crystal  symmetry  case  lab value  theory  remark  result
CuAu3  Pm-3m  (111) surface, 6.9 Å film  -  DFT-PBE  doubtful  DOS within ~0.2 eV of E_F 0.416 states/eV per atom
SnCuO2  P4/nmm  (100) surface, 7.7 Å film  -  revPBE+D3(BJ)  -  DOS within ~0.2 eV of E_F 0.369 states/eV per atom
TiVSi4  F222  (110) surface, 8.1 Å film  -  DFT-PBEsol  -  DOS within ~0.2 eV of E_F 0.650 states/eV per atom
orthorhombic nickel germanide  Pnma, #62  (0 0 1) facet, 11.5 Å thick  -  r²SCAN+rVV10  -  DOS within ~0.2 eV of E_F 0.425 states/eV per atom
TaNb5N6 (tantalum niobium nitride)  P-62m, #189  (10-10) facet, 13.3 Å thick  -  RPBE  -  DOS within ~0.2 eV of E_F 0.397 states/eV per atom
hexagonal zirconium ruthenium phosphide  -  (10-10) facet, 5.6 Å thick  -  DFT-r2SCAN  -  DOS within ~0.2 eV of E_F 0.729 states/eV per atom
FeMnSSe  R3m  (11-20) surface, 5.2 Å film  -  WC  -  DOS within ~0.2 eV of E_F 0.758 states/eV per atom; spin polarisation of the electronic states near the Fermi level -18.20 %; max. atomic spin moment m_s 3.547 μB
PdNiGeSi  P21  -  -  DFT-PBEsol  -  DOS within ~0.2 eV of E_F 0.300 states/eV per atom
TiMoN2 (titanium molybdenum nitride)  P-3m1, #164  (10-10) facet, 7.4 Å thick  -  DFT-r2SCAN  -  DOS within ~0.2 eV of E_F 0.571 states/eV per atom
TiMoN (titanium molybdenum nitride)  I-4m2, #119  -  -  DFT-PBE  -  DOS within ~0.2 eV of E_F 0.567 states/eV per atom
B1 lanthanum monosulfide  -  (0 0 1) facet, 5.8 Å thick  -  DFT-PBEsol  -  DOS within ~0.2 eV of E_F 0.437 states/eV per atom
IrNiSi2 (iridium nickel silicide)  Pmn21, #31  (1 0 0) facet, 5.2 Å thick  -  DFT-PBE  -  DOS within ~0.2 eV of E_F 0.444 states/eV per atom
rock-salt manganese(II) oxide  Fm-3m, #225  -  ordered moment 4.58 μB (for Mn)  PW91  not the ground state  DOS within ~0.2 eV of E_F 0.468 states/eV per atom; mean Fermi speed 3.606 10⁵ m/s; spin polarisation of the electronic states near the Fermi level 41.28 %; max. atomic spin moment m_s 4.212 μB
RhCo intermetallic  P-6m2, #187  (11-20) facet, 7.9 Å thick  -  DFT-PBEsol  doubtful  DOS within ~0.2 eV of E_F 1.543 states/eV per atom
Pt2SSeTe2  P3m1, #156  two-dimensional structure, 3 layers thick  -  DFT (LDA)  -  DOS within ~0.2 eV of E_F 0.320 states/eV per atom
γ′-Co3Ta  -  (1 1 1) facet, 4.1 Å thick  -  WC  -  DOS within ~0.2 eV of E_F 1.869 states/eV per atom